{"formula": "Pd6ErNaO8", "sg": "Pm-3", "xc": "DFT (r2SCAN)", "remark": "4f moments left out", "net magnetization [Bohr magnetons per atom]": 0.00}
{"formula": "InSr3", "sg": "Fm-3m", "xc": "DFT (r2SCAN)", "E_form [eV per atom]": -0.19}
{"formula": "K2SbOF5", "sg": "C2/m", "xc": "r²SCAN+rVV10", "mean atomic volume [Å³ per atom]": 15.2}
{"formula": "scheelite-type scandium vanadate (001) surface", "case": "slab: large", "xc": "DFT (r2SCAN)", "H2O adsorption energy using the regularized-restored SCAN (r²SCAN) functional [eV]": -0.97, "NH3 adsorption energy using the regularized-restored SCAN (r²SCAN) functional [eV]": -1.04, "ΔEad(H2O) − ΔEad(NH3) from DFT with r²SCAN [eV]": 0.070}